{"formula": "Ba3Al2P4", "sg": "Pnma", "case": "(011) surface, ending in Ba over AlP", "xc": "r2SCAN+rVV10", "outer atoms move out from slab middle (Ba) [Å]": -0.17}
{"formula": "HfZrO4", "sg": "Pc", "case": "vacancy of O next to interstitial H, an ordered alloy", "xc": "HSE06", "remark": "the atom fills the vacancy", "transition level above valence band (+3/+1) [eV]": 2.46, "transition level below conduction band (+3/+1) [eV]": 3.13, "transition level above valence band (+1/-1) [eV]": 4.90, "transition level below conduction band (+1/-1) [eV]": 0.68}
{"formula": "monoclinic C14H8Cu2N6O", "sg": "C2/c, no. 15", "case": "vacancy on the O sublattice (V_{O}), chemical potentials set by the host's decomposition products", "xc": "r2SCAN+rVV10 with HSE06 band edges", "remark": "further charges may be stable", "formation energy with Fermi level at valence band top (charge -1) [eV]": 3.46}
{"formula": "Na3OCl", "sg": "Pm-3m", "case": "self-trapped electron", "xc": "r2SCAN", "remark": "no self-trapped carrier was found", "trapping energy [eV]": 0.00}
{"formula": "tetragonal SrAgSeF(102) surface", "sg": "P4/nmm, no. 129", "case": "top layer AgF, then Se", "xc": "r2SCAN", "outer atoms move out from slab middle (F) [Å]": -0.05, "outer atoms move out from slab middle (Ag) [Å]": -0.40}
{"formula": "BaCa2Si3O9", "sg": "P-1", "case": "Ca vacancy, site 2i at 0.27 0.22 0.49", "xc": "r2SCAN with HSE06 band edges", "remark": "further charges may be stable", "zero phonon line (electron capture at charge -1) [eV]": 4.37, "relaxation energy (electron capture at charge -1) [eV]": 1.40, "mean phonon energy (electron capture at charge -1) [meV]": 71, "lower bound on the Huang Rhys factor (electron capture at charge -1)": 19.8, "classical barrier to nonradiative capture (electron capture at charge -1) [eV]": 1.57, "emission peak if radiative (electron capture at charge -1) [eV]": 2.96}
{"formula": "tetragonal CdBeTe2", "sg": "I-42d, no. 122", "case": "interstitial Cd (Cd_{i})", "xc": "r2SCAN+rVV10 with HSE06 band edges", "transition level above valence band (+2/+1) [eV]": 1.03, "transition level below conduction band (+2/+1) [eV]": 1.70, "transition level above valence band (+1/0) [eV]": 1.58, "transition level below conduction band (+1/0) [eV]": 1.16, "transition level above valence band (0/-2) [eV]": 2.38, "transition level below conduction band (0/-2) [eV]": 0.35}
{"formula": "Nb3B2", "sg": "P4/mbm", "case": "(001) surface, ending in 2 Nb over NbB2", "xc": "r2SCAN", "work function [eV]": 4.20, "expt.": "Nb3B2 (P4/mbm): work function = 3.3 eV (thermionic emission)"}
{"formula": "monoclinic PdSnTe4", "sg": "P2/m, no. 10", "xc": "r2SCAN+rVV10", "nearest neighbours (Pd–Te) [Å]": 2.74, "nearest neighbours (Sn–Te) [Å]": 2.95}
{"formula": "orthorhombic Cd2ZnSe3", "sg": "Imm2, no. 44", "case": "Se-on-Cd antisite defect (Se_{Cd})", "xc": "r2SCAN+rVV10 with HSE06 band edges", "transition level above valence band (+2/+1) [eV]": 0.08, "transition level below conduction band (+2/+1) [eV]": 1.63, "transition level above valence band (+1/0) [eV]": 0.44, "transition level below conduction band (+1/0) [eV]": 1.27, "transition level above valence band (0/-2) [eV]": 1.57, "transition level below conduction band (0/-2) [eV]": 0.14}
{"formula": "θ-tantalum(III) nitride", "case": "dilute vanadium dopant on a Ta site", "xc": "r2SCAN", "heat of solution at saturation [eV]": 0.27, "change of volume [Å³ per solute atom]": -3.8}
{"formula": "Sr7Ru6O21", "sg": "R3", "xc": "r2SCAN", "formation energy [eV/atom]": -2.07}